Simulation summary

Task: estimate the r2SCAN+rVV10 result for the reaction Si2H6(g) + H* → Si2H5* + H2(g) (exchange with a surface group; the molecule's Si atom gives one of its own H atoms to the leaving group, and takes the surface's) at a surface Si atom on Si(110)-H surface (1.25 nm² supercell) (remark: not checked against measurements).
Answer: barrier height referenced to the adsorbed state 2.11 eV, apparent barrier referenced to separated reactants 1.89 eV, reverse barrier from the adsorbed products 2.16 eV and overall reaction barrier, maximum energy rise from any state to a subsequent state, including product desorption 2.11 eV

Task: estimate the r2SCAN-D4/SMD//B3LYP-D4 result for water-induced Si–Cl scission in SiCl3-Cl under aqueous conditions (extra explicit H2O: 3, medium: pure water, mechanism: associative) (remark: this method missed its lab check).
Answer: activation free energy at 25 °C (largest rise from the reactants or any earlier minimum) 49.5 kJ/mol and log10 of the Eyring rate constant per bond (s⁻¹) in pure water at 25 °C 4.1

Q: What does r2SCAN+rVV10 give for an α-In2Se3-type monolayer of Ga2S3 (lowest form kept from a search in a 1×1 cell, on the polar form's lattice, space group P3m1) (remark: not checked against measurements; only roughly relaxed, and may have returned to the polar or another known form)?
A: The energy difference ΔE with respect to the polar phase is 0 meV per 5-atom cell, the magnitude of the electrostatic potential step across it is 1.590 V and the separation of the two outermost atomic planes is 5.91 Å.

Q: What does r2SCAN on HSE06 geometries give for interstitial O in monoclinic ZrO2 (P21/c) (charge -1, spin 1/2, about C1 symmetry, nucleus: O with 1 O at 2.04 Å and 3 Zr at 2.10 to 2.21 Å, 2.04 Å from the atom with the most spin) (remark: this charge is never the stable one)?
A: The quadrupolar coupling constant χ of oxygen-17 is -4.09 MHz and the spin-up minus spin-down electron count in the atom's Voronoi cell is 0.383 electrons.

Task: estimate the HSE06 ΔSCF on r2SCAN geometries result for an In atom (with a share of the trapped electrons; neighbours O at 2.14, 2.17, 2.19, 2.21 and 2.24 Å; nearest metal Ga at 2.74 Å; 4.63 Å from the defect) at interstitial H (charge -1; as a hydroxyl; nearest metals Ga at 2.5 Å, Ga at 2.7 Å, In at 2.8 Å, Ga at 3.2 Å and Zn at 3.2 Å) in glassy InGaZnO4 (remark: not checked against measurements; a learned potential made the glass; it may ionize in a larger cell; metals trap two of the electrons, and in HSE06 such forms are almost never as stable as charge +1; includes a lasting rearrangement of the glass; without the cell's charged background, about 0.2 eV higher per unit of positive charge).
Answer: indium 3d core-level binding energy minus its mean value in the film without defects -0.64 eV

Task: estimate the PBE0-D3(BJ)/SMD//B3LYP-D4 with no outer waters result for the aqueous conversion of [Fe(C3H7NO2)(OH)(H2O)4]²⁺ (octahedral, sextet, ligand bound by 1 carboxyl O, protonated at amine N) to [Fe(C3H6NO2)(H2O)4]²⁺ (octahedral, sextet, ligand bound by 1 amine N and 1 carboxyl O) (balanced by liquid water; ligand, in any protonation state: L-alaninate) (remark: not checked against measurements).
Answer: ΔG°(25 °C) 7.9 kJ/mol

Task: estimate the DFT (r2SCAN) result for oxygen vacancy in amorphous In–Ga–Zn–O (In:Ga:Zn = 10:1:1) (177-atom model no. 1) (remark: a learned potential made the glass; not checked against measurements; the RPA puts such levels lower in energy; the neutral vacancy may ionise in a larger cell).
Answer: thermodynamic (+2/0) level measured downwards from the conduction band minimum, with the site optimized separately for each charge state -0.64 eV

Task: estimate the HSE06 ΔSCF on r2SCAN+rVV10 geometries result for a C atom (in C12H34N4Zr; bonded to 3 H and C; C-C 1.53 Å; one of 3 alike) of reacted Zr(NEtMe)4 (turned into C12H34N4Zr (with H2 from the slab, on O)) on α-cristobalite SiO2(101) with 4.9 single silanols per nm² (coverage 0.61 per nm²) (remark: not checked against measurements; other products may be lower).
Answer: core-level C 1s binding-energy shift (relative to C bonded to 3 H and C in gaseous Zr(NEtMe)4) 1.01 eV